Calculated properties

rev-vdW-DF2 gives one germanium atom replacing silicon in the outermost plane of the silicon-terminated (111) face of TiSi₂ in the C54 structure (a < b < c setting) (remark: the clean surface is partly reconstructed) a vertical offset of Ge above the highest atoms of the clean substrate of 0.17 Å, an off-site displacement of Ge of 0.18 Å, a minimum Ge–Si interatomic distance of 2.49 Å, a minimum Ge–Ti interatomic distance of 2.60 Å, an atoms-in-molecules (AIM) charge of germanium of -0.42 e and a maximum displacement of the host atoms of 0.05 Å.